First-principles data

We ran RPBE on niobium at the Σ5 (210)[001] symmetric tilt grain boundary in fcc copper (0.86 nm² per solute atom) (remark: the same calculation in r2SCAN missed its lab check) and found that its E_seg at the most favorable segregation site, relative to a substitutional site in bulk Cu (negative if bound) is -0.46 eV.